First-principles data

r2SCAN+rVV10 predicts that a surface Hf atom (bonded to 6 O, and to F of the adsorbate; 1.2 Å below the adsorbate-free surface's top heavy atom) beside reacted XeF2 (split into Xe (on Hf) and 2 × F (on Hf)) on clean (001) face of HfO2 in the monoclinic phase (adsorption density 0.95 nm⁻²) (remark: the surface is metastable, as it has a lower form; other products may be lower) has a shortest Hf–O bond of 1.96 angstrom, a longest Hf–O bond length of 2.50 angstrom and a Hf–F bond length to the adsorbate of 2.10 angstrom.
rev-vdW-DF2//r2SCAN+rVV10 gives the etch step *AlCl2 + HCl(g) → *AlCl2-Cl + H (on 1 Cl) (HCl splitting its H-Cl bond; once the site has reacted with 2 HCl) on bare α-Al2O3(1-102) slab (periodic slab with a lateral area of 1.22 nm²) (remark: not checked against measurements; other bonds change too; the product isn't quite the equation's) an E(product) − E(separated reactants) of -0.29 eV.
GGA-PBEsol predicts that diffusion of the Sc self-interstitial along the Σ3 (112)[1-10] symmetric tilt grain boundary in L12 Al3Sc (remark: not checked against measurements; a path might leave an antisite behind) has a diffusion barrier along [1-10] of 2.39 eV.
r2SCAN on r2SCAN+rVV10 geometries predicts that an In atom (bonded to 3 C, and to O of the surface) of intact adsorbed InMe3 on α-quartz SiO2(10-10) carrying 7.6 nm⁻² of vicinal silanols (adsorption density 0.76 nm⁻²) has an initial-state Bader charge of In (no core hole) of 1.28 e, a net Bader charge of the core-ionized indium atom, core-hole charge included of 1.66 e and a Bader electrons gained by the adsorbate upon core-hole creation (overestimates the charge transfer) of 0.09.
r2SCAN with HSE06 band edges predicts that the point defect F_{i} in orthorhombic strontium bismuth tantalum oxide (Cmc2_1, #36) (best-case growth conditions for incorporation, μ_F = -3.27 eV with the elemental standard state as zero) (remark: a lower state may be missing; the guest may have taken a host atom's site; not checked against measurements) has an energy of formation for net charge +4 with the electron chemical potential at the VBM of -2.31 eV, an energy of formation for net charge +3 with the electron chemical potential at the VBM of -1.34 eV and an energy of formation for net charge +1 with the electron chemical potential at the VBM of 0.63 eV.
harmonic transition-state theory on rev-vdW-DF2 gives Rh(CH2CHCH2)(CO)2* dissociation to Rh(CH2CHCH)(CO)2* + H* on CH2CHCH2/Rh(111) with 2.0 CH2CHCH2 species/nm² (simulation cell of 1.01 nm² in the surface plane) (remark: this method missed its lab check on clean surfaces' barriers; may be too fast, as any rise to the separated fragments isn't counted) a log₁₀ of the forward rate constant kf (s⁻¹) at 200 °C of 6.5, a log₁₀ of the forward rate constant kf (s⁻¹) at 300 °C of 7.7, a log₁₀ of the forward rate constant kf (s⁻¹) at 400 °C of 8.4 and a log10 of the reactive uptake coefficient at 300 °C, excluding site blocking by the layer of 0.0.
HSE06 on r2SCAN geometries gives an O atom (bonded to 1 In, 1 Ga and 1 Zn; 3.15 Å from the defect) at an O vacancy holding one H (charge +1; as H on metal; the missing O was bonded to 2 In and 1 Ga; nearest metals Ga at 1.7 Å, In at 2.2 Å, In at 2.3 Å, Ga at 3.0 Å and Zn at 3.1 Å) in low-density non-crystalline InGaZnO4 (mass density 4.75 g/cm³) (remark: such values missed their lab check; a learned potential made the glass) a ¹⁷O quadrupole coupling constant (C_Q) of 5.89 MHz.
r2SCAN+rVV10 on rev-vdW-DF2 geometries predicts that an ordered monolayer of the carboxylic acid C12H24O3 (R-COOH → RCOO* + H*, R = 11-hydroxyundecyl, H* on a surface anion) on uncoated GaN(10-10) substrate (molecular coverage 3.04 nm⁻², 1 per periodic cell) (remark: this kind of calculation missed its lab check; such changes were mostly too negative) has a change in work function after coating, taken as the vacuum-level step with band bending neglected of -1.05 eV.
HSE06 on r2SCAN+rVV10 geometries predicts that a bilayer of GaSe-type In2SeTe (Te-In-In-Se from the bottom) on GaSe-type In2SeTe (Se-In-In-Te from the bottom) in AbbA CbbC stacking (sites lettered from the bottom, anions in capitals) (remark: not checked against measurements) has a theoretical band gap Eg of 1.58 eV.
HSE predicts that a nearest-neighbor W_{Hf}–Al_{Zr} pair in ordered Hf0.5Zr0.5O2 (Pc, #7) (polar orthorhombic phase, Hf and Zr in alternate (001) planes, charge -2, spin 3/2, about C1 symmetry, nucleus: O with 1 Hf at 2.03 Å and 2 Zr at 2.03 to 2.14 Å, 2.89 Å from the atom with the most spin) has a ¹⁷O isotropic hyperfine coupling constant of -7.09 MHz, a ¹⁷O anisotropic HFCC A_aniso (A∥ = A_iso + 2A_aniso) of -0.82 MHz, an integrated spin magnetization in the atom's Voronoi volume of 0.030 electrons, a s-orbital spin population in the atom's PAW sphere of 0.002 electrons and an atomic p spin population ρp (PAW sphere) of 0.008 electrons.
r2SCAN+rVV10 gives the band of the antisymmetric Si-H stretch of SiH2 bonded to two Ge (one mode per cell) at the reacting site after the step SiH2(g) → SiH2* (at the two atoms of one dimer (bare Ge and bare Ge)) on silicon (001) (clean, 2x1 reconstruction) (lateral cell size 2.4 nm²) (remark: not checked against measurements; the product may have lower forms) an IR intensity per cell from the dynamic dipole normal to the surface of 0.0 km/mol.
ωB97M-V/SMD//B3LYP-D4 predicts that the aqueous cleavage of the Si-O bond of Si(OSiH3)2(OH)-OH (a cluster model of SiO2) by OH⁻ (3 extra explicit H2O, [etchant] = 1 M, associative pathway) (remark: this method missed its lab check) has a Δ‡G at 25 °C (greatest increase from the reactants or any preceding local minimum) of 56.0 kJ/mol, a log10 of the pseudo-first-order Eyring rate constant per bond in s⁻¹ at 25 °C and 1 mol/L etchant of 3.0 and a dilute-limit log k at 25 °C (k = second-order Eyring rate constant per bond in M⁻¹ s⁻¹) of 5.5.
CCSD(T)//ωB97X-D3(BJ) predicts that the gas-phase EI fragmentation OsO3F2 + e⁻ → [OsO2F2]⁺ + O + 2e⁻ (remark: not checked against measurements; some of this molecule's thresholds have a large triples correction) has a thermochemical threshold at 0 K of 14.09 eV.
DFT-LDA gives AlN, layered hexagonal, buckling suppressed by constraint, cation-site dopants Ca (16.7%) and Ti (16.7%) (in-plane lattice fixed to that of wurtzite (0001) at +2% biaxial strain, one Al32Ca8Ti8N48 special quasirandom structure) (remark: not checked against measurements) an a-axis lattice constant of 3.294 angstrom and a unit-cell parameter c of 4.384 angstrom.
r2SCAN+rVV10 predicts that the etch step (*Ge)(*GeH)2GeF + HCl(g) → (*GeH)2GeClF + *GeH (HCl breaking the Ge-Ge back bond) on Ge(110), with one H on each top Ge atom (1.36 nm² cell) (remark: its k-points omit Γ, so the gap may be too wide) has a slab valence band maximum (VBM) including surface states, relative to vacuum, before reaction of -5.18 eV and a pre-reaction lowest unoccupied energy level of the slab with respect to vacuum of -3.05 eV.
TASK gives Ga vacancy near the pseudomorphic Al0.5Ga0.5N/GaN(0001) interface (3.6-Å depth in GaN relative to interface 1, (0001) (Ga-polar) GaN face adjoining Al0.5Ga0.5N, bonded to 4 N atoms) (remark: one site in one model; the defect moves or rebonds away from this site; includes a wider rearrangement of the stack; the same calculation in HSE06 missed its lab check) an effective U for charge state +3 of 0.85 eV.